DFT results

With PBEsol + dilute-defect thermodynamics, we obtain for lutetium monosilicide [Cmcm, no. 63] (Si-rich by 0.2 at.%) (remark: the same calculation in r2SCAN missed its lab check on diffusion in compounds) an effective activation energy at 300 °C of diffusion by the Lu vacancy, formation plus migration (along a) of 3.24 eV, an effective activation energy at 300 °C of diffusion by the Lu antisite-vacancy pair, formation plus migration (along a) of 12.75 eV, an effective activation energy at 300 °C of diffusion by the Lu interstitial, formation plus migration (along a) of 8.59 eV and an effective activation energy at 300 °C of diffusion by the Si interstitial, formation plus migration (along a) of 3.33 eV.